Simulation summary

RuCoAl2 (space group P4/mmm), (110) surface, 6.2 Å film by DFT-PBE => density of states within about 0.2 eV of the Fermi level 1.065 states/eV per atom
orthorhombic osmium diboride (space group Pmmn, No. 59), (100) surface plane, 8.7 Å slab by DFT-PBE => density of states within about 0.2 eV of the Fermi level 0.254 states/eV per atom
ThRhGa (space group P$\bar{6}$2m, No. 189) by r2SCAN+SOC => density of states within about 0.2 eV of the Fermi level 0.589 states/eV per atom
C54-titanium disilicide, (010) surface plane, 8.2 Å slab by DFT-PBEsol => density of states within about 0.2 eV of the Fermi level 0.544 states/eV per atom
NbNi$_{3}$ (space group Pmmn, No. 59) by WC => density of states within about 0.2 eV of the Fermi level 0.676 states/eV per atom
WTiO$_{4}$ (space group I$\bar{4}$m2, No. 119) by DFT (r2SCAN) => density of states within about 0.2 eV of the Fermi level 0.324 states/eV per atom
PtAu$_{3}$ (space group C2/m, No. 12), (010) surface plane, 7.1 Å slab by RPBE => density of states within about 0.2 eV of the Fermi level 0.390 states/eV per atom
CoCuGa$_{3}$ (space group P3m1, No. 156), (11$\bar{2}$0) surface plane, 4.1 Å slab by DFT-PBEsol => density of states within about 0.2 eV of the Fermi level 0.663 states/eV per atom